First-principles data

Q: What does r²SCAN ΔSCF on r²SCAN+rVV10 geometries give for a surface O atom (bonded to 3 Mg, and to Hf of the adsorbate; 0.1 Å above the adsorbate-free surface's top heavy atom) beside the adsorbed product of the step O-H* + HfCl4 → O-HfCl3* + HCl on hydroxylated MgO(111) surface with 13.1 bridging OH groups per nm² (coverage 1.09 per nm²) (remark: its lab check passed, but had no case like this; the product may have lower forms)?
A: The O 1s core-electron binding energy (CEBE) from the adsorbate-free substrate's vacuum level on a scale anchored to one measured line is 532.57 eV, the ΔBE(O 1s) vs. the substrate peak is 0.34 eV, the initial-state contribution to the substrate-referenced oxygen 1s binding-energy shift is 0.69 eV and the O 1s core-level shift from the substrate line (final-state part only) is -0.35 eV.

Task: estimate the r²SCAN result for interstitial fluorine in amorphous indium gallium zinc oxide (In:Ga:Zn = 2:2:1) (charge -1, as a fluoride ion, with F bonded to In at 2.19 Å, Ga at 2.21 Å, In at 2.21 Å) (remark: a learned potential made the glass).
Answer: highest harmonic wavenumber of the defect with the host atoms frozen 393 cm⁻¹ and q_Bader of that F -0.81 e

Task: estimate the r²SCAN result for RuAl (ruthenium aluminide) [Pm-3m] (in shear on (112) along [-1-11], other stresses relaxed) (remark: past the first instability in r2SCAN).
Answer: minimum Ru–Ru distance at maximum stress among atoms that are neighbors in the unstrained crystal 2.82 Å, longest Ru–Ru bond length at peak stress (bonds as defined in the unstrained crystal) 3.42 Å, minimum Al–Al distance at maximum stress among atoms that are neighbors in the unstrained crystal 2.82 Å, longest Al–Al bond length at peak stress (bonds as defined in the unstrained crystal) 3.42 Å, shortest interatomic distance d(Ru–Al) at the highest stress for pairs that were neighbours before straining 2.54 Å and longest Ru-Al distance at maximum stress among pairs that are neighbours in the undeformed lattice 2.70 Å

Q: What does r²SCAN give for orthorhombic Pca2₁ Hf0.5Zr0.5O2 ((001) film at -1% biaxial strain, one quasi-random Hf16Zr16O64 cell, single domain, axis 1 the long one and 3 along the polarization as counted from fluorite) (remark: not checked against measurements)?
A: The piezoelectric charge constant d33,f of a clamped film, perpendicular to the film plane is -2.54 pm/V.

Q: What does r²SCAN give for polar Pca2₁ Hf0.5Zr0.5O2 containing Bi on 12.5% of cation sites together with compensating O-site vacancies on 3.12% of O sites (stress-free, one quasi-random Hf14Zr14Bi4O62 cell, uniform polarization reversal through the tetragonal structure) (remark: not checked against measurements)?
A: The ferroelectric switching barrier is 55.4 meV per formula unit, the reaction energy of polarization switching, E_final − E_initial, without dopant rearrangement is 32.0 meV per formula unit and the spontaneous polarization Ps (half the switched charge along c) is 38.4 μC/cm².

Q: What does ωB97M-V//PBE0-D3(BJ) give for the gas-phase reaction SrEt2 → SrEt + Et (remark: not checked against measurements)?
A: The ΔH_diss(298 K) of the bond is 179.2 kJ/mol, the free energy change ΔG for the reaction at 298 K, 1 bar is 130 kJ/mol, the free energy change ΔG for the reaction at 500 K, 1 bar is 95 kJ/mol and the free energy change ΔG for the reaction at 700 K, 1 bar is 60 kJ/mol.

Task: estimate the PBEsol ΔSCF on r²SCAN+rVV10 geometries result for an Ir atom (in C8H12Ir; bonded to 4 C, and to 2 O of the surface) of the adsorbed product of the step O-H* + Ir(EtCp)(cod) → O-Ir(cod)* + EtCpH (cod = 1,5-cyclooctadiene) on α-cristobalite SiO2(101) with 4.9 single silanols per nm² (coverage 0.61 per nm²) (remark: its lab check passed, but had no case like this; its calibration, in a metal, may not carry over; the product may have lower forms; less sure for a transition metal in a compound).
Answer: Ir 4f7/2 core-electron binding energy (CEBE) from the adsorbate-free substrate's vacuum level on a scale anchored to one measured line 66.61 eV

Task: estimate the PBEsol on rescaled r²SCAN geometries (VASP) result for In substituting for Ru at an intrinsic stacking fault (ISF) on (111) in Ru (ruthenium) [Fm-3m] (remark: not checked against measurements; the reference site may not be converged).
Answer: segregation energy at the site closest to the fault plane (negative = bound) 0.739 eV and minimum segregation energy among sites near the fault, negative if attractive -0.091 eV

Q: What does HSE06 on r²SCAN geometries give for an In atom (bonded to 6 O; 3.74 Å from the defect) at interstitial H (charge -1; as a hydroxyl; nearest metals Ga at 2.5 Å, Zn at 2.5 Å, In at 2.6 Å, In at 2.6 Å and Zn at 3.3 Å) in melt-quenched amorphous InGaZnO4 (quench rate 3 K/ps) (remark: such values missed their lab check, which had only other elements; a learned potential made the glass; it may ionize in a larger cell; metals trap two of the electrons, and in HSE06 such forms are almost never as stable as charge +1)?
A: The indium-115 quadrupolar coupling C_Q is 297 MHz.

Q: What does r²SCAN+rVV10 give for 2H-WSe2 (P63/mmc) with 12.5% of the W atoms replaced by Ta (2.0×10²¹ cm⁻³) (bulk layered crystal, periodic array of neutral dopants, at the undoped r2SCAN+rVV10 lattice, site symmetry -6m2) (remark: not checked against measurements; the moment in the relaxation may come from a coarse k-mesh)?
A: The total magnetization per dopant atom is 0.34 μ_B.

Task: estimate the binary-encounter-Bethe (BEB) theory on Hartree-Fock orbitals with an ωB97M-V threshold result for gaseous ZnHEt (name: ethylhydridozinc) (remark: not checked against measurements).
Answer: electron-impact TICS at 70 eV 8.99 Å², electron-impact TICS at 100 eV 8.79 Å², electron-impact TICS at 200 eV 7.19 Å², electron-impact TICS at 500 eV 4.48 Å² and electron-impact TICS at 1000 eV 2.83 Å²

Task: estimate the HSE06-D3(BJ)//r²SCAN+rVV10 with a CCSD(T) cluster correction result for the reaction GeH3C4H9(g) → GeH2C4H9* + H* (dissociative adsorption) at two bonded surface atoms (bare Si and bare Si) on otherwise H-covered Si(110) (1.25 nm² cell) (remark: not checked against measurements; other bonds change too; the product isn't quite the equation's).
Answer: reaction energy relative to the separated reactants -1.25 eV